DFT results

formula & case & theory & remark & result \\
\hline
amorphous Si$_3$N$_4$ film surface with NH$_2$ and NH site densities of 4.3 and 4.3 nm⁻², respectively & reaction N-H* + HfCp(NMe2)3 → N-Hf(C5H5)(NMe2)2* + HNMe2 (HfCp(NMe2)3 = (cyclopentadienyl)tris(dimethylamido)hafnium) at a full inhibitor layer of butylamine (bound by BuNH2 → C4H11N*; 1.7 per nm²), surface cell area 1.16 nm² & rev-vdW-DF2//r2SCAN+rVV10 & not checked against measurements; a spectator ligand has slipped on or left its metal; its edge-sharing tetrahedra may be unusually reactive; one patch of a glass that a learned potential made; the slab has a lower form & energy of the adsorbed products relative to the separated reactants -0.33 eV \\
clean Cu(111) surface & reaction PhSH → SPh* + H* (by S-H scission; PhSH = benzenethiol), surface cell area 0.88 nm² & optB88-vdW//r2SCAN+rVV10 & not checked against measurements & energy of the adsorbed products relative to the separated reactants -1.49 eV \\
AlH(CH$_2$CHCH$_2$)(a) → AlH(a) + CH$_2$CHCH$_2$(a), RhAl(110), Al/Rh termination & - & rev-vdW-DF2 & this method puts whole depositions too far uphill & ΔE$_{rxn}$ (species adsorbed separately) -0.09 eV \\
loss of one H atom from adsorbed CH$_2$CHCHCH$_2$O to the Ru(0001) surface, leaving CH$_2$CHCHCHO* and H* & - & r2SCAN+rVV10//rev-vdW-DF2 & not checked against measurements & ΔE$_{rxn}$ (species adsorbed separately) -0.54 eV \\
elementary step *SiFI → *SiI + *F on the Ni/Si-terminated (010) facet of NiSi in the cell setting with b < a < c & - & RPBE//rev-vdW-DF2 & not checked against measurements & ΔE$_{rxn}$ (species adsorbed separately) -0.31 eV \\
amorphous Si$_2$N$_2$O slab bearing NH$_2$ (1.7 nm⁻²), OH (3.4 nm⁻²) and NH (3.4 nm⁻²) & reaction O-H* + SiH3Cl → O-SiH3* + HCl, surface cell area 1.18 nm² & ωB97M-V//r2SCAN+rVV10 & not checked against measurements; its edge-sharing tetrahedra may be unusually reactive; one patch of a glass that a learned potential made; the slab has a lower form & energy of the adsorbed products relative to the separated reactants -0.36 eV; reaction energy including product desorption, relative to the separated reactants -0.27 eV; energy of desorption of the volatile product 0.09 eV \\
surface reaction CH$_2$NCH$_2$_ads → CH$_2$N_ads + CH$_2$_ads on tetragonal WSi$_2$(112), Si termination & - & RPBE//rev-vdW-DF2 & not checked against measurements; the surface itself rearranges & ΔE$_{rxn}$ (species adsorbed separately) 0.08 eV \\
bare W(110) & reaction benzotriazole → C6H4N3* + H* (by C-H scission), 1.13 nm² cell & rev-vdW-DF2//r2SCAN+rVV10 & not checked against measurements & energy of the adsorbed products relative to the separated reactants -4.01 eV \\
elementary step CH$_2$CCHCH* → CH$_2$CCHC* + H* on the Si-terminated (011) surface of PtSi (axes b < a < c) & - & r2SCAN+rVV10//rev-vdW-DF2 & not checked against measurements & ΔE$_{rxn}$ (species adsorbed separately) 1.11 eV \\
adsorbate-free Si(001)-(2×1) & reaction AsH3(g) → AsH2* + H* (dissociative adsorption; AsH2 goes to the Si atom and H to the P atom) at the two atoms of one dimer (bare Si and bare P), 2.36 nm² supercell & RPBE//r2SCAN+rVV10 & not checked against measurements & energy of the product relative to the separated reactants -1.13 eV \\
disordered RuO2 layer on Ru(0001), with 3.8 OH per nm² (a model of ruthenium's native oxide) & reaction O-H* + SiMe2(NMe2)2 → O-SiMe2(NMe2)* + HNMe2 (SiMe2(NMe2)2 = bis(dimethylamino)dimethylsilane), 1.57 nm² cell & RPBE//r2SCAN+rVV10 & not checked against measurements; its electronic state is in doubt; one patch of a glass that a learned potential made & reaction energy including product desorption, relative to the separated reactants -0.34 eV \\
the reaction Al(N(CH3)2)2(Cp)* → Al(N(CH3)2)2* + (Cp)* on Al/Ni-terminated NiAl(110) & - & optB88-vdW//rev-vdW-DF2 & this method puts whole depositions too far uphill & ΔE$_{rxn}$ (species adsorbed separately) 0.19 eV \\
elementary step Si$_2$H$_6$(ads) + Br(ads) → SiH$_3$SiH$_2$(ads) + HBr(ads) on tetragonal MoSi$_2$(112) with Si termination & - & optB88-vdW//rev-vdW-DF2 & not checked against measurements & ΔE$_{rxn}$ (species adsorbed separately) 0.69 eV \\
reaction Zn(Me-amd)* → Zn* + Me-amd* on Rh(111) & Me-amd: N,N'-dimethylacetamidinate & RPBE//rev-vdW-DF2 & this method puts whole depositions too far uphill & ΔE$_{rxn}$ (species adsorbed separately) -0.39 eV \\
reaction Co(EtCp)* + H* → Co* + EtCpH* on Al/Co-terminated CoAl(110) & EtCpH: 1-ethylcyclopentadiene & rev-vdW-DF2 & this method puts whole depositions too far uphill; the program warned about an electronic state & ΔE$_{rxn}$ (species adsorbed separately) 0.95 eV \\
borophosphosilicate glass (BPSG) with 3 B and 2 P atoms per 14 Si atoms (Si$_{28}$B$_6$P$_4$O$_{75}$ cell) & reaction P-O + HF → P-F + H-O of one molecule with one P-O bond, for cleavage of one typical 1.57 Å bond between the P under attack (bound to 4 O) and the departing O (bound to 1 P and 1 Si, bond angle 134°) & r2SCAN+rVV10 & this method missed its lab check on reaction energies; the glass is a bond-switching model & ΔE$_{rxn}$ (vs. free molecule + empty glass, negative = favourable) -0.26 eV \\
loss of one H atom from adsorbed CH$_3$CHCH$_2$ to the surface, forming CH$_3$CHCH* and H*, on Al-terminated Al$_3$Ti(110) & - & RPBE//rev-vdW-DF2 & not checked against measurements & ΔE$_{rxn}$ (species adsorbed separately) 0.19 eV \\
hydroxylated monoclinic ZrO2(-111), with 4.5 bridging OH per nm² & reaction O-H* + Mo(C6H6)2 → O-Mo(C6H6)(C6H6·H)*, 1.33 nm² cell & HSE06-D3(BJ)//r2SCAN+rVV10 & not checked against measurements; a structure isn't fully relaxed & energy of the adsorbed products relative to the separated reactants -0.21 eV \\
non-crystalline Na$_2$Si$_2$O$_5$ & reaction Si-O + H2O → Si-OH + H-O of one molecule with one Si-O bond, at one 1.57 Å bond between the attacked Si (bonded to 4 O) and the leaving O (bonded to 1 Si and 3 Na, at 119°, 119° and 120° to the bond), selected for its low transition state & r2SCAN on r2SCAN+rVV10 geometries & the same calculation in r2SCAN+rVV10 missed its lab check on reaction energies; a learned potential made the glass; other bonds change too; the search is unsure in glasses with a metal; the attacked bond doesn't fully break & ΔE$_{rxn}$ (vs. free molecule + empty glass, negative = favourable) -0.19 eV \\
the reaction AlI2* → AlI* + I* on Al/Sc-terminated Al3Sc(111) & - & RPBE//rev-vdW-DF2 & this method puts whole depositions too far uphill & ΔE$_{rxn}$ (species adsorbed separately) -0.38 eV \\
the reaction Mo(NH3)(PF3)2* → Mo(NH2)(PF3)2* + H* on Mo/N-terminated β-Mo2N(001) & - & r2SCAN+rVV10//rev-vdW-DF2 & this method puts whole depositions too far uphill & ΔE$_{rxn}$ (species adsorbed separately) -0.66 eV \\
loss of one H atom from adsorbed CH$_3$NCH$_2$ to the Mo(111) surface, leaving CH$_3$NCH* and H* & - & optB88-vdW//rev-vdW-DF2 & not checked against measurements & ΔE$_{rxn}$ (species adsorbed separately) -0.04 eV \\
amorphous HfO2 with 6.7 OH per nm² & reaction O-H* + Hf(NMe2)4 → O-Hf(NMe2)3* + HNMe2 (Hf(NMe2)4 = tetrakis(dimethylamido)hafnium) at a full inhibitor layer of butanethiol (bound by BuSH + OH* → C4H9S* + H2O; 3.3 per nm²), less one molecule per cell,, 1.19 nm² cell & HSE06-D3(BJ)//r2SCAN+rVV10 & not checked against measurements; one patch of a glass that a learned potential made; the separated products may be too high & reaction energy including product desorption, relative to the separated reactants -1.66 eV \\
adsorbate-free Ge(001)-(2×1) & reaction 2 P (top layer) → P2(g) + a dimer vacancy (desorption of a group V dimer) at the two atoms of one dimer (bare P and bare P), 2.56 nm² supercell & RPBE//r2SCAN+rVV10 & not checked against measurements & energy of reaction to the separated products 2.71 eV \\
Si(100) 2×1 with both atoms of every dimer bearing one Cl & etch step Cl(g) → Cl (on the site's own Si), with the surface's Ge-Si (the named bond) parted (the first reaction of Cl• near the Si-Ge back bond of (*Ge)(*Si)SiCl2; once the site has reacted with 1 Cl2; Ge in place of one of the site's Si neighbours), 1.18 nm² supercell & HSE06-D3(BJ)//r2SCAN+rVV10 & not checked against measurements; includes the strain of a crowded layer; the path was followed in a higher electronic state; without the halogen atom's spin-orbit coupling & E(product) − E(separated reactants) -2.58 eV \\
1,3-CHD* → cyclo[CCHCH$_2$CH$_2$CHCH]* + H* on the Co(0001) surface & chd: 1,3-cyclohexadiene & r2SCAN+rVV10//rev-vdW-DF2 & not checked against measurements & ΔE$_{rxn}$ (species adsorbed separately) 0.28 eV \\
Si$_{0.5}$Ge$_{0.5}$(100)-(2×1), with one F on each dimer atom & etch step (*Si)2(*SiF)GeF + F(g) → (*Si)(*SiF)GeF2 + *Si• (F• breaking the Ge-Si back bond, from the Ge side), starting geometry around one Ge atom: Ge-F bond of 1.74 Å, Ge-Si bonds of 2.40, 2.41 and 2.46 Å, in a cell of 1.22 nm² & HSE06-D3(BJ)//r2SCAN+rVV10 with a ωB97M-V cluster correction & not checked against measurements; its electronic state is in doubt; one random arrangement of the alloy & E(product) − E(separated reactants) -2.73 eV \\
AlHBr$_2$* ⟶ AlHBr* + Br* at the Al-terminated (110) facet of γ-phase TiAl & - & r2SCAN+rVV10//rev-vdW-DF2 & this method puts whole depositions too far uphill; the slab's lower magnetic state isn't used & ΔE$_{rxn}$ (species adsorbed separately) 0.31 eV \\
amorphous Ta$_2$O$_5$ with 4.7×10¹⁴ OH/cm² & reaction [C5H13O2Si]* + Ru(tmm)(CO)3 → [C5H13O2Si]Ru(tmm)(CO)2* + CO (Ru(tmm)(CO)3 = tricarbonyl(trimethylenemethane)ruthenium) at a full inhibitor layer of trimethoxy(propyl)silane (bound by Si(nPr)(OMe)3 + H* → SiC5H13O2* + CH4O; 1.6 per nm²), surface cell area 1.27 nm² & optB88-vdW//r2SCAN+rVV10 & not checked against measurements; one patch of a glass that a learned potential made; the slab has a lower form & energy of the adsorbed products relative to the separated reactants 0.72 eV; reaction energy including product desorption, relative to the separated reactants 0.95 eV \\
loss of one F atom from adsorbed SiCl$_3$F to the surface, forming SiCl$_3$* and F*, on Si-terminated Mo$_5$Si$_3$(110) & - & r2SCAN+rVV10//rev-vdW-DF2 & not checked against measurements & ΔE$_{rxn}$ (species adsorbed separately) -0.60 eV \\
amorphous SiO$_2$ with 4.1×10¹⁴ OH/cm² & reaction Mo(cht)(CO)3 → Mo(cht)(CO)2* + CO (Mo(cht)(CO)3 = tricarbonyl(cycloheptatriene)molybdenum) at a full inhibitor layer of bis(dimethylamino)dimethylsilane (bound by SiMe2(NMe2)2 + H* → SiC4H12N* + C2H7N; 2.1 per nm²), surface cell area 1.45 nm² & HSE06-D3(BJ)//r2SCAN+rVV10 & not checked against measurements; one patch of a glass that a learned potential made; other bonds change too; the slab has a lower form & energy of the adsorbed products relative to the separated reactants 0.89 eV; reaction energy including product desorption, relative to the separated reactants 1.04 eV \\
amorphous TiO$_2$ with 4.1×10¹⁴ OH/cm² & reaction O-H* + Ru(C6H6)(chd) → O-Ru(C6H6)(chd·H)* (Ru(C6H6)(chd) = (benzene)(1,3-cyclohexadiene)ruthenium), surface cell area 1.46 nm² & HSE06-D3(BJ)//r2SCAN+rVV10 & not checked against measurements; one patch of a glass that a learned potential made & energy of the adsorbed products relative to the separated reactants -1.54 eV \\